Simulation summary

Calculations on C15 SrIr2 with DFT-r2SCAN yield a square root of the per-axis mean-square displacement (MSD) of Sr at 298 K of 0.083 Å and a square root of the per-axis mean-square displacement (MSD) of Ir at 298 K of 0.083 Å. With r2SCAN+U, we obtain for FeVO4·H2O (P-1) a square root of the per-axis mean-square displacement (MSD) of Fe at 298 K of 0.078 Å, a square root of the per-axis mean-square displacement (MSD) of V at 298 K of 0.072 Å, a square root of the per-axis mean-square displacement (MSD) of O at 298 K of 0.106 Å and a square root of the per-axis mean-square displacement (MSD) of H at 298 K of 0.190 Å. Calculations on YSn2 (Cmcm) with DFT-r2SCAN yield a square root of the per-axis mean-square displacement (MSD) of Y at 298 K of 0.086 Å and a square root of the per-axis mean-square displacement (MSD) of Sn at 298 K of 0.098 Å. With r2SCAN+rVV10, we obtain for Mg2In2Te5 (P-3m1) a square root of the per-axis mean-square displacement (MSD) of Mg at 298 K of 0.156 Å, a square root of the per-axis mean-square displacement (MSD) of In at 298 K of 0.137 Å and a square root of the per-axis mean-square displacement (MSD) of Te at 298 K of 0.134 Å. With r2SCAN+U, we obtain for SrCu3Mn4O12 (Im-3) a square root of the per-axis mean-square displacement (MSD) of Sr at 298 K of 0.058 Å, a square root of the per-axis mean-square displacement (MSD) of Cu at 298 K of 0.064 Å, a square root of the per-axis mean-square displacement (MSD) of Mn at 298 K of 0.050 Å and a square root of the per-axis mean-square displacement (MSD) of O at 298 K of 0.067 Å. With DFT-r2SCAN, we obtain for La2MgZnS5 (Cmc21) a square root of the per-axis mean-square displacement (MSD) of La at 298 K of 0.084 Å, a square root of the per-axis mean-square displacement (MSD) of Mg at 298 K of 0.102 Å, a square root of the per-axis mean-square displacement (MSD) of Zn at 298 K of 0.103 Å and a square root of the per-axis mean-square displacement (MSD) of S at 298 K of 0.088 Å. With DFT-r2SCAN, we obtain for Sr2ThH8 (Immm) a square root of the per-axis mean-square displacement (MSD) of Sr at 298 K of 0.091 Å, a square root of the per-axis mean-square displacement (MSD) of Th at 298 K of 0.069 Å and a square root of the per-axis mean-square displacement (MSD) of H at 298 K of 0.157 Å. Calculations on Cs2Te2 (Pbam) with r2SCAN+rVV10 yield a square root of the per-axis mean-square displacement (MSD) of Cs at 298 K of 0.159 Å and a square root of the per-axis mean-square displacement (MSD) of Te at 298 K of 0.150 Å. Calculations on MgMnV(PO4)2F2 (P-1) with r2SCAN+U yield a square root of the per-axis mean-square displacement (MSD) of Mg at 298 K of 0.082 Å, a square root of the per-axis mean-square displacement (MSD) of Mn at 298 K of 0.091 Å, a square root of the per-axis mean-square displacement (MSD) of V at 298 K of 0.070 Å, a square root of the per-axis mean-square displacement (MSD) of P at 298 K of 0.068 Å, a square root of the per-axis mean-square displacement (MSD) of O at 298 K of 0.096 Å and a square root of the per-axis mean-square displacement (MSD) of F at 298 K of 0.095 Å. Calculations on Ag3TaTe4 (P-43m) with r2SCAN+rVV10 yield a square root of the per-axis mean-square displacement (MSD) of Ag at 298 K of 0.167 Å, a square root of the per-axis mean-square displacement (MSD) of Ta at 298 K of 0.114 Å and a square root of the per-axis mean-square displacement (MSD) of Te at 298 K of 0.144 Å. Calculations on HfZr3O8 (P1) with DFT-r2SCAN yield a square root of the per-axis mean-square displacement (MSD) of Hf at 298 K of 0.053 Å, a square root of the per-axis mean-square displacement (MSD) of Zr at 298 K of 0.055 Å and a square root of the per-axis mean-square displacement (MSD) of O at 298 K of 0.070 Å. Calculations on silver tantalate (AgTaO3) (R3c) with DFT-r2SCAN yield a square root of the per-axis mean-square displacement (MSD) of Ag at 298 K of 0.109 Å, a square root of the per-axis mean-square displacement (MSD) of Ta at 298 K of 0.069 Å and a square root of the per-axis mean-square displacement (MSD) of O at 298 K of 0.090 Å. With DFT-r2SCAN, we obtain for D03 LaMg3 a square root of the per-axis mean-square displacement (MSD) of La at 298 K of 0.104 Å and a square root of the per-axis mean-square displacement (MSD) of Mg at 298 K of 0.118 Å. With DFT-r2SCAN, we obtain for Zr2Ag (I4/mmm) a square root of the per-axis mean-square displacement (MSD) of Zr at 298 K of 0.081 Å and a square root of the per-axis mean-square displacement (MSD) of Ag at 298 K of 0.112 Å. With r2SCAN+U, we obtain for CsVF4 (P2/c) a square root of the per-axis mean-square displacement (MSD) of Cs at 298 K of 0.135 Å, a square root of the per-axis mean-square displacement (MSD) of V at 298 K of 0.082 Å and a square root of the per-axis mean-square displacement (MSD) of F at 298 K of 0.135 Å. Calculations on YSbSe3 (P21/m) with r2SCAN+rVV10 yield a square root of the per-axis mean-square displacement (MSD) of Y at 298 K of 0.104 Å, a square root of the per-axis mean-square displacement (MSD) of Sb at 298 K of 0.113 Å and a square root of the per-axis mean-square displacement (MSD) of Se at 298 K of 0.108 Å. Calculations on cubic perovskite cesium calcium hydride with DFT-r2SCAN yield a square root of the per-axis mean-square displacement (MSD) of Cs at 298 K of 0.132 Å, a square root of the per-axis mean-square displacement (MSD) of Ca at 298 K of 0.106 Å and a square root of the per-axis mean-square displacement (MSD) of H at 298 K of 0.186 Å. With r2SCAN+rVV10, we obtain for Ca(H2PO4)2·H2O (P-1) a square root of the per-axis mean-square displacement (MSD) of Ca at 298 K of 0.097 Å, a square root of the per-axis mean-square displacement (MSD) of H at 298 K of 0.171 Å, a square root of the per-axis mean-square displacement (MSD) of P at 298 K of 0.099 Å and a square root of the per-axis mean-square displacement (MSD) of O at 298 K of 0.130 Å. Calculations on MgFeP2O7 (P-1) with r2SCAN+U yield a square root of the per-axis mean-square displacement (MSD) of Mg at 298 K of 0.088 Å, a square root of the per-axis mean-square displacement (MSD) of Fe at 298 K of 0.088 Å, a square root of the per-axis mean-square displacement (MSD) of P at 298 K of 0.072 Å and a square root of the per-axis mean-square displacement (MSD) of O at 298 K of 0.093 Å. With DFT-r2SCAN, we obtain for Ba2Mg17 (R-3m) a square root of the per-axis mean-square displacement (MSD) of Ba at 298 K of 0.108 Å and a square root of the per-axis mean-square displacement (MSD) of Mg at 298 K of 0.124 Å. With r2SCAN+U, we obtain for CuMn2(PO4)3 (P-1) a square root of the per-axis mean-square displacement (MSD) of Cu at 298 K of 0.094 Å, a square root of the per-axis mean-square displacement (MSD) of Mn at 298 K of 0.073 Å, a square root of the per-axis mean-square displacement (MSD) of P at 298 K of 0.071 Å and a square root of the per-axis mean-square displacement (MSD) of O at 298 K of 0.105 Å. With r2SCAN+rVV10, we obtain for BaSrAuBi (F-43m) a square root of the per-axis mean-square displacement (MSD) of Ba at 298 K of 0.120 Å, a square root of the per-axis mean-square displacement (MSD) of Sr at 298 K of 0.127 Å, a square root of the per-axis mean-square displacement (MSD) of Au at 298 K of 0.197 Å and a square root of the per-axis mean-square displacement (MSD) of Bi at 298 K of 0.116 Å. With r2SCAN+rVV10, we obtain for Al2BiP (I-42d) a square root of the per-axis mean-square displacement (MSD) of Al at 298 K of 0.100 Å, a square root of the per-axis mean-square displacement (MSD) of Bi at 298 K of 0.096 Å and a square root of the per-axis mean-square displacement (MSD) of P at 298 K of 0.091 Å. Calculations on Cs2TiOF4 (Cmcm) with DFT-r2SCAN yield a square root of the per-axis mean-square displacement (MSD) of Cs at 298 K of 0.149 Å, a square root of the per-axis mean-square displacement (MSD) of Ti at 298 K of 0.124 Å, a square root of the per-axis mean-square displacement (MSD) of O at 298 K of 0.187 Å and a square root of the per-axis mean-square displacement (MSD) of F at 298 K of 0.201 Å.